Crystal  Space group  Case  Method  Remark  Smallest-magnitude ¹¹B A-tensor principal component [MHz]  ¹¹B principal hyperfine component A_2 (intermediate in magnitude) [MHz]  Principal ¹¹B hyperfine coupling constant with the largest absolute value [MHz]  Core-polarization contribution to the ¹¹B isotropic hyperfine coupling constant [MHz]
BN  F-43m  vacancy of B, charge -2, spin 1/2, about C3v symmetry, nucleus: B with 4 N at 1.52 to 1.59 Å, 1.52 Å from the atom with the most spin, mean of 3 alike  HSE06  in a test radical the isotropic part was over 25% off the all-electron value  -13.4  -22.0  -22.7  2.14